DFT results

compound; symmetry; case; functional; remark; result; observed
TlAuPd2; P4_2/mmc, tetragonal; -; DFT-PBEsol; -; formation energy -0.15 eV atom⁻¹; -
AuScBa2S6; Fm-3m, cubic; -; DFT (r2SCAN); -; formation energy -1.30 eV atom⁻¹; -
BeZn5Te6; P3m1; -; DFT-PBEsol; -; formation energy -0.37 eV atom⁻¹; -
HfBa2O4; I4/mmm, tetragonal; -1% biaxial strain in the (110) plane; DFT-PBEsol; -; "unit-cell edge length a 4.130 Å; c-axis lattice parameter 13.20 Å; density 7.629 g/cm^3; nearest-neighbor distance averaged over all atoms 2.215 Å; shortest center-to-vertex distance in the O coordination polyhedron 2.065 Å; maximum distance from O to its first-shell neighbors 2.082 Å"; -
MgCdY6In4; P4/mmm; -; MACE-MPA-0 (machine-learned potential); -; compression modulus 56 GPa; -
TaLaMg2O6; R3, rhombohedral; -; HSEsol; -; calculated E_gap 5.77 eV; -
ZnCu2GeTe4; Ama2, orthorhombic; +0.75% uniaxial strain along [010]; DFT (r2SCAN); -; atomic volume 27.3 Å³/atom; -
C4H20B4Cl2N2O6; P-1, triclinic; +1.6% uniaxial strain along [010]; rVV10; -; atomic volume 9.4 Å³/atom; -
GePBr; P63mc; at 2 GPa; CHGNet 0.3.0+D3(BJ) (machine-learned potential); without LO-TO splitting; highest-frequency Γ mode without LO–TO splitting 270 cm⁻¹; -
Cd3Rh2; P-3m1, trigonal; -; DFT (r2SCAN); -; atomic volume 18.9 Å³/atom; -
cubic Laves phase YCo2; Fd-3m; -; PBEsol+SOC; -; "electronic DOS in a window of about ±0.2 eV centered on the Fermi energy 1.325 states/eV per atom; max. atomic spin moment m_s 0.978 μ_B; largest single-atom μ_orb (magnitude) 0.088 μ_B"; -
PbSnCa2AsP; P4mm, tetragonal; +2% biaxial strain in the (001) plane; HISS; -; atomic volume 28.1 Å³/atom; -
AuSi4Sb2; C2/m, monoclinic; -; DFT (LDA); -; electronic DOS in a window of about ±0.2 eV centered on the Fermi energy 0.342 states/eV per atom; -
NaCl; -; +2.25% biaxial strain in the (110) plane, other dimensions held; DFT-PBEsol; -; static dielectric constant κ 6.8; unstrained NaCl (Fm-3m): static permittivity 6.12 (293 K)
Cu4CdCaO6; Pmm2, orthorhombic; -; PBEsol+DMFT; -; "largest persistent d-electron local moment in the paramagnet 0.834 μ_B; maximum instantaneous local moment of a d shell 0.936 μ_B"; -
Mn4Pt4Fe; I4/mmm, tetragonal; -; PET-OMat-S (machine-learned potential); -; compression modulus 207 GPa; -
ScAgSe2; P3m1; -; optB86b-vdW; doubtful: it includes the strain energy of another functional's geometry; formation energy -1.07 eV atom⁻¹; -
Zn3Np; Pm-3m, cubic; -; DFT-PBEsol; not the ground state; formation energy 0.44 eV atom⁻¹; -
Hf3VO8; P-4m2; -; optB88-vdW; doubtful: it includes the strain energy of another functional's geometry; formation energy -3.46 eV atom⁻¹; -
GaAlP2Te4Se4; P1, triclinic; -; hybrid DFT (HSE06); -; maximum distance from Se to its first-shell neighbors 2.444 Å; -
2H-SnS2; -; -; r²SCAN+D3(BJ); -; electron effective mass m* 0.43 m0; -
Ni2TiSi6; P-3m1, trigonal; -3% biaxial strain in the (0001) plane; DFT-PBEsol; -; "electronic DOS in a window of about ±0.2 eV centered on the Fermi energy 0.388 states/eV per atom; strain energy 26.99 meV atom⁻¹; mean in-plane stress σ_∥ (positive = tensile) -10.47 GPa"; -
Ge2Bi2Se5; -; two-dimensional structure, +1% biaxial strain in its plane; sX-LDA; doubtful: the cell may not be fully relaxed; calculated E_gap 0.85 eV; -
MnBaAs; P4/nmm, tetragonal; -; v2-sregTM; -; "electronic DOS in a window of about ±0.2 eV centered on the Fermi energy 0.581 states/eV per atom; degree of spin polarisation around E_F -34.09 %; max. atomic spin moment m_s 2.039 μ_B"; -